[r2SCAN+D4, averaged at 300 K] Cd6Se5Br2 (I-4m2, #119): direction-averaged hole mass = 1.03 mₑ
[DFT-r2SCAN] BaHfSb2S6 (R3, #146): formation enthalpy = -1.13 eV/atom
[strained cells' levels (r2SCAN, without spin-orbit coupling)] GaPN2 (Cc, #9): deformation potential E_def of the valence band = 2.0 eV
[DFT-r2SCAN] Mg3NiPt2Sn3 (P3m1, #156): hyperbolic bandwidth = 0.00 eV, CIELAB chroma = 23, CIELAB lightness = 83, a* value = 0.00, b* = 23, minimum plasma energy over polarizations = 6.30 eV
[DFT-r2SCAN] InGa11B4O24 (Pm, #6) (remark: or more): hole effective mass in the heaviest direction = 50 mₑ
[DFT-r2SCAN] Li2BiInS4 (P2/m, #10): mean atomic volume = 20.2 A^3/atom
[r2SCAN+rVV10] Rb2PdSe2 (Immm): electron Fröhlich coupling constant α = 1.77, Fröhlich polaron binding energy for electrons = 28.4 meV, mean longitudinal optical phonon energy ħω_LO = 16 meV, static dielectric constant ε0 in the Fröhlich polaron model = 8.6
[r2SCAN+rVV10] Sc2Cr4InGa (R-3m): conduction-band density of states effective mass = 3.04 mₑ, smallest principal value of the conduction-band effective mass tensor = 0.77 mₑ, effective electron mass mn* in the direction of largest mass = 0.77 mₑ, vertical energy gap from the conduction band edge to the next band up = 0.38 eV, DOS effective mass md* for holes = 1.36 mₑ, effective hole mass mh* along the direction of smallest mass = 0.77 mₑ
[DFT-HSE06] Rh2O3 (R-3c): calculated E_gap = 2.53 eV [observed: band gap 1.4 eV (I)]
[DFT-r2SCAN] Zn3Ge5As8 (P-4, #81): net spin moment = 0.00 Bohr magnetons per atom
[r2SCAN+rVV10] K2BrCl5 (C2/m, #12): calculated minimum direct band gap = 2.49 eV
[r2SCAN+rVV10] CaB2N2H10 (C2): crystallographic density Dx = 1.38 g cm⁻³, energy relative to the most stable decomposition products = 37 meV/atom, atomisation energy per atom = 3.68 eV/atom